Computed values

MgSiF6 (R-3)
functional: DFT (r2SCAN)
ε_elec from r2SCAN: 1.84